orthorhombic CuRhSiS4 [Imma], temperature: 300 K; DFT-r2SCAN; lattice thermal conductivity: 14 W/m-K; kL (no isotope scattering): 14 W/m-K; lattice thermal conductivity including grain-boundary scattering (100 nm grains): 6.4 W/m-K; thermal diffusivity α (lattice only): 6.6 mm²/s; isochoric heat capacity Cv: 2.15 MJ/(m³ K); heat-capacity-weighted anharmonic linewidth-to-frequency ratio in percent: 1.0